{"formula": "gas-phase dissociative ionization e⁻ + ScCl3(SMe2) → ScCl2(SMe2) + Cl⁺ + 2 e⁻", "xc": "B2GP-PLYP-D3(BJ)//ωB97X-D3(BJ)", "remark": "not checked against measurements", "thermochemical threshold energy at 0 K [eV]": 18.34}
{"formula": "tetragonal P42/nmc ZrO2 with Al substituting 6.25% of the cation sites and charge-compensating vacancies on 1.56% of the O sites", "case": "unstressed, disorder represented by a single Zr30Al2O63 quasirandom cell", "xc": "HSE06 on r2SCAN+rVV10 geometries", "remark": "not checked against measurements", "highest filled level relative to the polar Pca21 phase's (aligned at the anions) [eV]": -0.12, "lowest empty level relative to the polar Pca21 phase's (aligned at the anions) [eV]": 0.15}
{"formula": "amorphous In-Ga-Zn oxide (In:Ga:Zn = 5:1:3)", "case": "In atom (neighbours O at 2.08, 2.15, 2.16, 2.18 and 2.19 Å; nearest metal Zn at 3.16 Å; 5.02 Å from the defect) at an O vacancy (charge +1; the missing O was bonded to 2 In, 1 Ga and 1 Zn; nearest metals In at 2.1 Å, Zn at 2.3 Å, In at 2.6 Å, In at 3.2 Å and Ga at 3.2 Å)", "xc": "LAK on r2SCAN geometries", "remark": "not checked against measurements; a learned potential made the glass; it may ionize in a larger cell; the isotropic part lacks core polarization; this form is never the stable one in HSE06", "isotropic ¹¹⁵In hyperfine coupling [MHz]": 128, "principal ¹¹⁵In hyperfine value (smallest in size) [MHz]": 127, "principal ¹¹⁵In hyperfine value (middle in size) [MHz]": 128, "principal ¹¹⁵In hyperfine value (largest in size) [MHz]": 129}
{"formula": "hydroxylated α-Al2O3(0001) with 15.3 bridging OH/nm²", "case": "reaction O-H* + W(NtBu)2(NMe2)2 → O-W(NtBu)2(NMe2)* + HNMe2 (first ligand exchange), 1.37 nm² surface cell", "xc": "HSE06-D3(BJ)//r2SCAN+rVV10", "remark": "r2SCAN+rVV10 missed its lab check on barriers; a lower path may exist; includes a rearrangement after desorption", "overall barrier (largest rise from any state to a later one, desorption included) [eV]": 0.78}
{"formula": "non-crystalline In-Zn oxide of metal composition In:Zn = 5:1", "case": "O atom (neighbours In at 2.07 Å (which has 3 O), In at 2.16 Å (6 O), In at 2.28 Å (6 O), In at 2.36 Å (6 O); 3.08 Å from the defect) at an O vacancy (charge +1; the missing O was bonded to 3 In; nearest metals In at 1.8 Å, In at 2.0 Å, In at 2.2 Å, In at 3.6 Å and In at 3.6 Å)", "xc": "LAK on r2SCAN geometries", "remark": "not checked against measurements; a learned potential made the glass; this form is never the stable one in HSE06", "isotropic ¹⁷O hyperfine coupling [MHz]": -29.0, "principal ¹⁷O hyperfine value (smallest in size) [MHz]": -17.3, "principal ¹⁷O hyperfine value (middle in size) [MHz]": -17.5, "principal ¹⁷O hyperfine value (largest in size) [MHz]": -52.0}
{"formula": "bare Cu(111) vs. methylated a-SiO2 as a SiOCH model (2.8 nm⁻² Si-CH3, 1.4 nm⁻² OH)", "case": "initial uptake of bis(cyclopentadienyl)ruthenium after the inhibitor acetylacetone (enol) (100 Pa; a full layer wherever it stays), under 10 Pa of precursor", "xc": "transition-state theory on r2SCAN+rVV10 (no better than guessing on published processes)", "remark": "this method missed its lab check on sticking probabilities; first steps on ideal surfaces, not a film's selectivity; one patch of a glass that a learned potential made; the slab may have a lower form; this approach missed its lab check on selectivity; uptake on Cu(111) is rough; uptake on SiOCH may be too low", "log10 of the uptake rate on Cu(111) over that on SiOCH (150 °C)": 10.2, "log10 of the uptake rate on Cu(111) over that on SiOCH (250 °C)": 7.5, "log10 of the uptake rate on Cu(111) over that on SiOCH (350 °C)": 5.7}
{"formula": "wurtzite zinc oxide", "sg": "P63mc", "case": "H(i), charge +1, atom: Zn with 4 O at 1.91 to 2.26 Å and 3 Zn at 2.74 Å, 2.1 Å from the defect", "xc": "DFT (r2SCAN)", "Bader charge of Zn (ground state) [e]": 1.22, "change in the Bader charge of Zn (from the perfect crystal) [e]": -0.05}
{"formula": "H_i defect in amorphous Ga-Zn oxide, cation ratio Ga:Zn = 1:2", "case": "156-atom model no. 1", "xc": "DD-PBE0", "remark": "a learned potential made the glass; not checked against measurements", "transition level below conduction band (+1/-1, between each charge's most stable site, counting only the hydride at -1) [eV]": 0.24, "transition level below conduction band (+1/-1, between each charge's most stable site) [eV]": 0.24}
{"formula": "non-crystalline In–Ga–Zn oxide with [In]:[Ga]:[Zn] = 1:1:4", "case": "O atom (bonded to 2 In and 1 Zn; 3.03 Å from the defect) at an O vacancy holding one H (charge +1; as H on metal; the missing O was bonded to 1 In, 1 Ga and 1 Zn; nearest metals In at 1.8 Å, Zn at 2.5 Å, Ga at 2.6 Å, In at 3.2 Å and Zn at 3.4 Å)", "xc": "LAK on r2SCAN geometries", "remark": "such values missed their lab check; a learned potential made the glass", "quadrupole coupling C_Q of ¹⁷O [MHz]": 3.73}
{"formula": "amorphous Ta2O5 surface with an OH density of 4.7 nm⁻²", "case": "reaction O-[C5H13O2Si]* + HfCl4 → O-HfCl3* + [C5H13O2Si]Cl at a full inhibitor layer of trimethoxy(propyl)silane (bound by Si(nPr)(OMe)3 + H* → SiC5H13O2* + CH4O; 1.6 per nm²), less one molecule per cell,, supercell area 1.27 nm², p_gas = 10 Pa", "xc": "transition-state theory on r2SCAN+rVV10", "remark": "not checked against measurements; one patch of a glass that a learned potential made; the slab has a lower form; with estimated vibrations", "log10 of the prefactor of the reaction from the adsorbed state in s⁻¹ (250 °C)": 13.1, "log10 of the rate constant of the reaction from the adsorbed state in s⁻¹ (250 °C)": -10.5}
{"formula": "W substituting for Ru at the Σ5 (310)[001] symmetric tilt grain boundary in RuAl with the CsCl structure", "case": "area per solute atom of 0.84 nm²", "xc": "DFT-PBEsol", "remark": "not checked against measurements", "Rice-Wang change in the work of separation per solute atom (negative if embrittling) (solute at its most stable site on either fracture surface) [eV]": -0.15}
{"formula": "unmodified copper (111)", "case": "ordered monolayer of the alcohol C18H38O (R-OH → RO* + ½ H2, R = octadecyl), grafting density 4.55 molecules/nm², 1 per simulation cell", "xc": "rev-vdW-DF2", "remark": "this kind of calculation missed its lab check", "monolayer thickness (from the uncoated surface's top atom to the molecules', not counting H) [Å]": 19.5}